- monoclinic Sr$_{2}$Sb$_{2}$O$_{2}$S$_{3}$ (C2/m, No. 12): PBEsol+D3(BJ) conduction-band effective mass 0.35 m_e